Computed values

DFT-HSE06 gives In8P3Sb5 (C222) a calculated band gap of 0.00 eV.
DFT-HSE06 predicts that the Ba-Ni-Cu compound BaNiCu2 (R3m) has a density of states N(E) averaged over approximately E_F ± 0.2 eV of 0.376 states/eV per atom and a Fermi velocity averaged over the Fermi surface of 6.941 10⁵ m/s.